Simulation summary

rev-vdW-DF2 run on Ta((CH3)3CNH2)(NH2) adsorbed on N-terminated ε-TaN(10-11) finished: shortest Ta–N bond length between adsorbate and surface = 2.03 Å, shortest bond between an Ta atom of the adsorbate and an Ta atom of the surface = 2.83 Å, shortest N–Ta bond length between adsorbate and surface = 2.42 Å, intramolecular C–C bond length of the adsorbed species = 1.53 Å, longest Ta-N bond length in the adsorbate = 2.30 Å, carbon–nitrogen bond length in the adsorbate = 1.51 Å